Computed values

Within r2SCAN+rVV10, Cs2Rb2HgP2 [R-3m] is found to have an effective hole mass parallel to the ab plane of 2.0 mₑ and a mh* (∥ c) of 14 mₑ. Within r2SCAN+U shifted to the HSE06 gap, Y2MgNiO6 [P21/c] is found to have a refractive index n (λ → ∞) of 2.31, a high-frequency relative permittivity of 5.33, a real part of the complex refractive index at 589 nm of 2.48, a long-wavelength birefringence of 0.041, a 589 nm birefringence of 0.051 and a Vd of 8.8. Within r²SCAN, Ti2FeCo [P4/mmm] is found to have an electron occupation of the 3d subshell per titanium atom of 2.9, a Ti 3d-band center vs. EF (occupied states) of -2.23 eV, an electron occupation of the 3d subshell per iron atom of 6.9, a Fe 3d-band center vs. EF (occupied states) of -1.94 eV, an electron occupation of the 3d subshell per cobalt atom of 7.8 and a Co 3d-band center vs. EF (occupied states) of -2.58 eV. Within r2SCAN+rVV10, Tl2HgUS4 [P2/m] is found to have a dNN(U–S) of 2.42 Å, a dNN(Tl–S) of 3.08 Å and a dNN(Hg–S) of 3.63 Å. Within r2SCAN+rVV10 shifted to the HSE06 gap, CuGaSnSe4 [I-4] is found to have a no(589 nm) of 3.44 and a c-axis refractive index at 589 nm of 3.45. Within HSE06, RhInSn [I4/mmm] is found to have a computed energy band gap of 0.00 eV. La12Ni6O25 [C222] was studied in HSE06, where its computed energy band gap equals 0.00 eV. La2Pd3PtAl2 [P3m1] was studied in r²SCAN, where its ε2^inter(0.5 eV) equals 84, its ε2^inter(0.75 eV) equals 46, its ε2^inter(1 eV) equals 30, its ε2^inter(1.25 eV) equals 17, its ε2^inter(1.5 eV) equals 11 and its ε2^inter(2 eV) equals 9.2. BaSrMgBi2 [Cmc21] was studied in r2SCAN+rVV10, where its ΔEf equals -1.02 eV per atom. Ba2Ni(BO3)2 [R-3m] was studied in r2SCAN+U, where its Weiss constant θ equals -31 K. LaCuAl [Pnma] was studied in r²SCAN, where its abs(CQ) for Cu equals 5.27 MHz, its highest nuclear quadrupole resonance frequency of copper equals 2.82 MHz, its Vzz(Al) equals -0.46 ×10²¹ V/m², its Al quadrupolar asymmetry parameter ηQ equals 0.69, its abs(CQ) for Al equals 1.64 MHz and its highest nuclear quadrupole resonance frequency of aluminum equals 0.457 MHz. Within r2SCAN+U+rVV10, MgFeBr4 [C2/m] is found to have an average Bader charge of Mg of 1.71 e, an average Bader charge of Fe of 1.25 e and an average Bader charge of Br of -0.74 e.